Simulation summary

tetragonal BaSc<sub>2</sub>O<sub>4</sub> [No. 141], substitutional Lu on the Sc site, 1-in-8 replacement by r²SCAN => unit cell dimension a 6.709 Å, unit-cell edge length c 9.478 Å, average distance from the impurity site to the 6 nearest atoms 2.245 Å, volume change per atom 1.348 %
rhombohedral CoCuO<sub>3</sub> [No. 148], (11-20) slab, 7.2 Å thick by HISS => magnetic moment per atom 0.3 μB/atom
orthorhombic Pb<sub>3</sub>SnTe<sub>4</sub> [No. 65] by HSE06 => calculated largest energy gap near the Fermi level 0.756 eV, calculated HOMO-LUMO gap 0.756 eV
tetragonal MgGa<sub>6</sub>Al [No. 123] by HSE06 => N(E) within ~0.4 eV of E<sub>F</sub> 0.338 states/eV per atom
InAl3As4 [P3m1], neutral Al vacancy (site 3 of 3), 32-atom cell by DD-r²SCANH (remark: doubtful) => total spin magnetic moment of the cell 0.500 μB, maximum site-projected spin moment 0.062 μB
trigonal Fe<sub>2</sub>Co [No. 164], (10-10) slab, 6.9 Å thick by HSE06 (remark: doubtful: it includes the strain energy of another functional's geometry) => surface energy 2.6 J/m2
Pb4SnS3Se2 [Cm], (010) surface, 8.4 Å film by BEEF-vdW => calculated lowest direct bandgap 1.339 eV
rhombohedral ScCr<sub>2</sub>AlO<sub>6</sub> [No. 146] by r²SCAN => unit cell dimension a 5.015 Å, unit-cell edge length c 13.59 Å
rhombohedral Sr<sub>3</sub>VPO<sub>8</sub> [No. 160] by optB88-vdW (remark: doubtful) => effective mass of electrons 5.36 m₀
monoclinic Zr<sub>2</sub>Sn<sub>3</sub>S<sub>5</sub>Se<sub>5</sub> [No. 8] by HISS => calculated lowest direct bandgap 1.567 eV
orthorhombic Sr<sub>2</sub>CuO<sub>3</sub> [No. 71] by PBEsol+DMFT => max. long-lived d moment (PM state) 0.140 μB, largest equal-time local magnetic moment of any d shell 0.760 μB
Fe<sub>2</sub>Co<sub>2</sub>Pd, (101) thin film, thickness ≈ 11 Å, indices referred to the ordered cell, Ir substituted for the outermost Co by LDA => N(E) within ~0.2 eV of E<sub>F</sub> 0.912 states/eV per atom, spin polarization P close to the Fermi level -32.21 %, maximum site-projected spin moment 3.087 μB
orthorhombic Mg<sub>2</sub>Cd<sub>2</sub>S<sub>3</sub>Te [No. 65], neutral vacant S site (next to 2 Cd and 4 Mg), 32 atoms/cell by PBEsol => N(E) within ~0.4 eV of E<sub>F</sub> 0.115 states/eV per atom
Hf2Si [I4/mcm] by SG4 => N(E) within ~0.4 eV of E<sub>F</sub> 0.460 states/eV per atom
ZrTaSi [I4/mmm], (001) surface, 7.3 Å film by r²SCAN => surface energy 1.8 J/m2
monoclinic PdPt<sub>3</sub>P<sub>2</sub>Te<sub>6</sub> [No. 12] by HSE12 => calculated E<sub>gap</sub> 0.0 eV
triclinic Au<sub>3</sub>Ge<sub>2</sub> [No. 2] by PBEsol => lowest q = 0 optical phonon frequency ν<sub>opt</sub> (minus sign if imaginary) 19.86 cm^-1
tetragonal La<sub>4</sub>Zn<sub>2</sub>O [No. 139], (001) slab, 7.3 Å thick by HSE06 => vacuum work function 2.2 eV
Rh<sub>3</sub>Ga, (111) thin film, around 13 angstroms thick, outermost gallium swapped out for indium by HSE12s => calculated E<sub>gap</sub> 0.0 eV
Zr2CrN3 [Immm], (010) surface, 9.0 Å film by HISS => magnetic moment per atom 0.4 μB/atom
Pd<sub>2</sub>AuCu<sub>2</sub>, (001) thin film, ~9 Å slab cut parallel to {110} of the tetragonal parent structure, with Zn occupying the outermost Pd sites by r²SCAN => N(E) within ~0.2 eV of E<sub>F</sub> 0.370 states/eV per atom
tetragonal CaAg<sub>2</sub>Zn<sub>2</sub> [No. 139], (100) slab, 8.2 Å thick by vdW-DF3-opt1 (remark: doubtful) => N(E) within ~0.2 eV of E<sub>F</sub> 0.470 states/eV per atom
monoclinic GeSi<sub>2</sub>O<sub>6</sub> [No. 15] by PBEsol+D3(BJ) => calculated largest energy gap near the Fermi level 4.714 eV, calculated HOMO-LUMO gap 4.714 eV
tetragonal AlBN<sub>2</sub> [No. 115], neutral vacant N site (next to 4 Al), 32-atom cell, chemical potentials of the pure elements by PBEsol => E<sub>f</sub> 5.0 eV
orthorhombic UWC<sub>2</sub> [No. 62], (001) slab, 11.0 Å thick by r²SCAN => vacuum work function 4.9 eV
Ba4LaO5 [I4], (100) surface, 12.8 Å film by HSE06 => vacuum work function 2.4 eV
MgCd5Y3Ag3 [Imm2] by r²SCAN => ΔE<sub>f</sub> -0.3 eV/atom
rhombohedral HfSHBr [No. 160], atomically thin sheet, 2-layer by rev-vdW-DF2 (remark: doubtful) => conduction band minimum below the vacuum level 6.0 eV
orthorhombic Ca<sub>2</sub>SnO<sub>4</sub> [No. 55], substitutional As on the O site (4-fold site), 1-in-16 replacement by r²SCAN => substitutional energy 6.6 eV
stishovite (SiO2) [P42/mnm], (110) surface, 8.9 Å film by PBEsol => surface energy 1.4 J/m2 [observed: SiO2 (amorphous): mean surface energy 0.259 J/m² (296 K, surface in air, HF solution calorimetry)]
B2 VRu [No. 221], substitutional Mn on the vanadium site, 12.5% Mn doping by r²SCAN+rVV10 => spin polarization P close to the Fermi level 53.16 %, total spin magnetic moment of the cell 8.289 μB, maximum site-projected spin moment 3.836 μB
trigonal Ag<sub>5</sub>Cu<sub>4</sub> [No. 164], (10-11) slab, 9.5 Å thick by GAM => calculated E<sub>gap</sub> 0.0 eV